Simulation summary

compound; space group; case; theory; remark; result
anatase TiO2; I41/amd; Bi on Ti's site; HSE06; -; "distance from the Bi atom to its nearest neighbour, O (charge +1) 2.04 Å; displacement of the Bi atom from the lattice site (charge +1) 0.00 Å; distance from the Bi atom to its nearest neighbour, O (charge -1) 2.17 Å; displacement of the Bi atom from the lattice site (charge -1) 0.00 Å"
peroxy linkage formed by self-trapped holes (charge state +2) in an amorphous oxide of In and Ga in the atomic ratio 1:1; -; on atoms within a few Å of an O site at the top of the valence band, originally bonded to Ga at 1.85 Å, In at 2.02 Å, In at 2.22 Å, Fermi level at the conduction band minimum, against the perfect film; HISS; "a learned potential made the glass; not checked against measurements, and a related check on crystals missed; one site in one model"; formation energy (charge +2) 3.40 eV
clean Ru(0001) surface; -; "bis(ethylcyclopentadienyl)ruthenium adsorbed on a full inhibitor layer of N,N-dimethylaniline (bound by PhNMe2 → C8H10N* + ½ H2; 1.9 per nm²), 1.57 nm² cell, gas at 10 Pa"; transition-state theory on optB88-vdW//r²SCAN+rVV10; "not checked against measurements; with estimated vibrations"; log10 of the equilibrium fractional coverage by the intact molecule, ignoring reactions (250 °C) -5.8
the aqueous cleavage of the Ge-Ge bond of Ge(GeH3)3-GeH3 (a cluster model of germanium) by water; -; 3 further explicit waters, in pure water, an alternative to the lowest path found, direct path with no adduct; PBE0-D3(BJ)/SMD//B3LYP-D4; "this method missed its lab check; ωB97M-V's barriers for Ge and SiGe are far above those from measured etch rates"; Gibbs energy barrier at 25 °C (largest rise from the reactants or any minimum reached first) 191.4 kJ/mol
ZnEt2 adsorbed on amorphous Si3N4 with 4.3 NH2 and 4.3 NH per nm²; -; coverage 0.43 per nm², intact; r²SCAN+rVV10; "not checked against measurements; one small patch, and a learned potential made the glass; the surface is metastable, as it has a lower form"; adsorption energy (negative if bound) -1.07 eV
gallium and tantalum co-doped tetragonal-phase Hf0.5Zr0.5O2 (P42/nmc), at 6.25% and 6.25% of cation sites, respectively; -; stress-free, one quasi-random Hf14Zr14Ga2Ta2O64 cell; r²SCAN+rVV10; "the tetragonal cell is distorted, and is tetragonal only on average; the cell is held, and may deform if free"; "mean Born effective charge of Ga 3.33 e; mean Born effective charge of Hf 5.27 e; mean Born effective charge of Zr 5.36 e; mean Born effective charge of Ta 6.27 e; mean Born effective charge of O -2.62 e"
nitrided SiO2 on the polar faces of 4H-SiC; -; "Si atom (bonded to 1 H at 1.79 Å and 3 C at 1.84 to 1.85 Å; bonded to the added H; 5.9 Å into the 4H-SiC from the interface at the Si face (0001) of 4H-SiC) at interstitial H (charge +1; 4.5 Å into the 4H-SiC from the interface at the Si face (0001) of 4H-SiC) in a stack"; HSE06; one small model of the interface; intrinsic-atomic-orbital (IAO) charge of Si (ground state) 1.11 e
AlN:Sc (8.33 cat%), layered hexagonal structure with the layers fixed flat; -; clamped to the wurtzite phase's (0001) plane at +2% biaxial strain, one quasi-random Al44Sc4N48 cell; r²SCAN+rVV10; not checked against measurements; "lattice constant a 3.205 Å; lattice constant c 4.320 Å"
an isolated pair of neutral Ca and Cd atoms; -; lowest electronic state found, classical scattering by the repulsive part of the potential, by centre-of-mass energy; scalar-relativistic PBE0; not checked against measurements; "momentum-transfer cross section (at 100 eV) 4.33 Å²; momentum-transfer cross section (at 300 eV) 2.57 Å²; momentum-transfer cross section (at 1000 eV) 1.38 Å²; momentum-transfer cross section (at 3000 eV) 0.691 Å²"
S adsorbed on free-standing single-layer h-BN; -; -; HSE06; such sites, shapes and spins missed their lab check; "net spin moment (charge +1) 1 μB; distance from the S atom to its nearest neighbour, N (charge +1) 1.78 Å; Bader charge of the S atom (charge +1) 0.37 e; net spin moment (charge 0) 0.0 μB; distance from the S atom to its nearest neighbour, N (charge 0) 1.87 Å; Bader charge of the S atom (charge 0) -0.23 e"
O vacancy near the interface of nitrided SiO2 on Si(001); -; 5.0 Å into the amorphous SiO2 from interface 1, total charge 0, reaction: Si-Si + H2 → Si-H + H-Si; HISS; "one path at one site in one model; not checked against measurements"; "forward barrier 2.52 eV; reverse barrier 2.53 eV; reaction energy (final less initial state) -0.01 eV"
ordered PbZr0.5Ti0.5O3; R3m, rhombohedral; point defect Cr_i; r²SCAN with HSE06 band edges; "a lower state may be missing; such peaks were too low in GaN"; emission peak if radiative (hole capture at charge +2) 1.41 eV